Ba3Sr in Fm-3m
functional: WC
density of states N(E) averaged over approximately EF ± 0.2 eV: 1.526 states/eV per atom
mean Fermi speed: 2.383 10⁵ m/s

CuGe₂HfPd in I4̄m2, tetragonal
functional: DFT (LDA)
density of states N(E) averaged over approximately EF ± 0.2 eV: 0.259 states/eV per atom

Ag₂Co₃Ru₃ in P3m1, trigonal
functional: DFT-r2SCAN
remark: not the ground state
density of states N(E) averaged over approximately EF ± 0.2 eV: 0.815 states/eV per atom
spin polarization near the Fermi level: -0.23 %
maximum local spin moment: 2.099 μ_B

D022 TaNi3 in I4/mmm, -2.4% biaxial strain in the (001) plane
functional: WC
density of states N(E) averaged over approximately EF ± 0.2 eV: 0.368 states/eV per atom
mean Fermi speed: 4.436 10⁵ m/s

Cu₃GeSr₂ in R3̄m, rhombohedral
functional: DFT-r2SCAN
density of states N(E) averaged over approximately EF ± 0.2 eV: 0.455 states/eV per atom
isotropically averaged Drude plasma energy: 4.838 eV
ħω_p,ab: 4.272 eV
ħω_p,c: 5.806 eV
mean ρ0 × λ over crystal directions: 13.98 10⁻¹⁶ Ω m²
(ρλ)_ab: 17.29 10⁻¹⁶ Ω m²

Co7Al in Fm-3m, -1.5% uniaxial strain along [001]
functional: DFT (LDA)
density of states N(E) averaged over approximately EF ± 0.2 eV: 1.479 states/eV per atom
spin polarization near the Fermi level: -56.98 %
maximum local spin moment: 1.417 μ_B

CSiTi₂ MAX phase
functional: PBEsol+SOC
remark: doubtful
density of states N(E) averaged over approximately EF ± 0.2 eV: 0.381 states/eV per atom

Al₂B₆Zn in P6/mmm, hexagonal
functional: DFT-HSE06
density of states N(E) averaged over approximately EF ± 0.2 eV: 0.081 states/eV per atom

ScZrRuCu in P4mm
functional: DFT-HSE06
density of states N(E) averaged over approximately EF ± 0.2 eV: 0.540 states/eV per atom

GeNSc₂Ti in P4/mmm, tetragonal, lattice fixed to that of Sc₂TiSnN
functional: BEEF-vdW
density of states N(E) averaged over approximately EF ± 0.2 eV: 0.780 states/eV per atom
spin polarization near the Fermi level: 0.94 %
maximum local spin moment: 0.651 μ_B

BaGaMg in P4/nmm, tetragonal
functional: DFT-PBEsol
density of states N(E) averaged over approximately EF ± 0.2 eV: 0.771 states/eV per atom
isotropic shear modulus μ (Hill approximation): 15.35 GPa
E_VRH: 38.56 GPa
elastic constant C11: 55.55 GPa
elastic constant C12: 12.55 GPa
elastic constant C13: 17.82 GPa

Al₅Cu₃ in Pmm2, orthorhombic
functional: DFT (LDA)
density of states N(E) averaged over approximately EF ± 0.2 eV: 0.330 states/eV per atom

Mo₃Ni₂Ta in Fmm2, orthorhombic
functional: DFT-PBEsol
density of states N(E) averaged over approximately EF ± 0.2 eV: 0.949 states/eV per atom
isotropic shear modulus μ (Hill approximation): 113.0 GPa
E_VRH: 296.5 GPa
ν (Hill average): 0.312
longitudinal sound speed in the polycrystalline material: 5.991 km s⁻¹
isotropic aggregate VS: 3.132 km s⁻¹

MgZn8 in I4/mmm
functional: DFT-r2SCAN
density of states N(E) averaged over approximately EF ± 0.2 eV: 0.265 states/eV per atom

WPt5 in P-62m
functional: OFR2
density of states N(E) averaged over approximately EF ± 0.2 eV: 1.077 states/eV per atom

NiV₅ in P2/m, monoclinic
functional: DFT (LDA)
density of states N(E) averaged over approximately EF ± 0.2 eV: 1.164 states/eV per atom